Within r2SCAN, Y4MgAgAl2 [R-3m, rhombohedral] is found to have an atomic volume of 24.6 Å³/atom.
Within r²SCAN+rVV10, C2H12F6N2O6P2U2 [P-1] is found to have an atomic volume of 9.8 Å³/atom.
Within r2SCAN, Tb3CuSiSe7 [P6_3, hexagonal] is found to have an atomic volume of 23.2 Å³/atom.
ScNi3Ge2 [P6_3/mmc, hexagonal] was studied in r2SCAN, where its atomic volume equals 13.8 Å³/atom.
Within r2SCAN, Y2Pt8As [Amm2, orthorhombic] is found to have an atomic volume of 18.4 Å³/atom.
Within r2SCAN, Sr2Eu(BO3)2 [C2/m] is found to have an atomic volume of 13.3 Å³/atom.
Sr2Pd4InGe3 [P-4m2, tetragonal] was studied in r2SCAN, where its atomic volume equals 20.5 Å³/atom.
CsTlTeF6 [P3, trigonal] was studied in r2SCAN, where its atomic volume equals 18.9 Å³/atom.